First-principles data

HSE06+D3 gives WTe2 [R3m] a volume of 23.2 Å³/atom. r2SCAN+rVV10 gives AgMg<sub>2</sub>AlSe<sub>4</sub> [I-42m] a net magnetic moment of 0.00 μB/atom. time-dependent LDA gives VS<sub>2</sub> [I-42d] a main peak of electron energy loss by TDDFT of 20.3 eV. DFT (r2SCAN) gives a (100)-oriented ZnFeS<sub>2</sub> surface [P-4m2] a surface energy of 0.51 J/m2. r2SCAN+U, for one domain at 0 K predicts that FeTaO4 [I41md] has a size of the longitudinal piezoelectric coefficient d along c of 1.4 pC/N. r2SCAN+rVV10 predicts that Ba<sub>6</sub>ZrO<sub>8</sub> [Fm-3m] has a density of 5.61 g/cm³, an energy above competing phases of 70 meV/atom and a cohesive energy of 5.86 eV/atom. DFT (r2SCAN) gives the (001) surface of MgAlB4 [Cmmm] a surface energy of 1.78 J/m2. strained cells' stresses (r2SCAN+rVV10) gives Hg<sub>2</sub>Se<sub>5</sub> [C2] (temperature: 600, bands: hse06, carriers: electrons, doping: 19) a longitudinal modulus, as AMSET was given it of 41 GPa.